Simulation summary

transition-state theory on HSE06-D3(BJ)//r2SCAN+rVV10 predicts that the reaction MoO2Br* + H2 → MoHO2* + HBr on amorphous SiO₂ with 4.1 OH nm⁻² after the reaction O-H* + MoO₂Br₂ → O-MoO₂Br* + HBr (at a gas pressure of 10 Pa, in a 1.45 nm² simulation cell) (remark: not checked against measurements; no saddle was found; one patch of a glass that a learned potential made; the reference surface relaxed to a lower form; the slab has a lower form) has a log10 of the net turnover frequency in s⁻¹ at 150 °C, neglecting competing reactions of -10.2, a log10 of the net turnover frequency in s⁻¹ at 250 °C, neglecting competing reactions of -7.4, a log10 of the net turnover frequency in s⁻¹ at 350 °C, neglecting competing reactions of -5.5 and a log10 of the net turnover frequency in s⁻¹ at 450 °C, neglecting competing reactions of -4.2.